Computed values

Crystal & Case & Method & Remark & Result \\
\hline
clean Ge-terminated Si(001)-(2×1) & neutral As atom on Si's site, cell cross-section 2.36 nm² parallel to the surface & rev-vdW-DF2//r²SCAN+rVV10 & r2SCAN+rVV10 missed its lab check; may include the trapping of the dopant's carrier; the reference's carrier lies at the surface, so it depends on that one's depth & segregation energy from layer 9 to layer 2, negative if favorable -0.52 eV \\
clean Si(001)-2×1 at an in-plane strain of +1.5% & neutral In atom on Si's site, cell cross-section 2.44 nm² parallel to the surface & r²SCAN+rVV10 & this method missed its lab check; a bare dimer is flat rather than buckled in some state; includes a rearrangement of the surface; may include the trapping of the dopant's carrier; on this stretched face a flat dimer may be lower & segregation energy from layer 9 to layer 2, negative if favorable -0.99 eV; third-layer segregation energy under a dimer row, referenced to the ninth layer, negative if favourable -1.02 eV; E(layer 4, under a dimer row) − E(layer 9) -1.03 eV \\
clean 2×1 reconstruction of Si(001), using a four-dimer slab cell & neutral Ga atom on Si's site, cell cross-section 1.18 nm² parallel to the surface & r²SCAN+rVV10 & this method missed its lab check; includes a rearrangement of the surface; may include the trapping of the dopant's carrier & segregation energy from layer 9 to layer 2, negative if favorable -0.54 eV \\